{"compound": "AlGaPAs", "space_group": "Pmm2", "system": "superlattice period 3 + 3", "method": "GLLB-SC", "conduction-band effective mass [mₑ]": 0.32}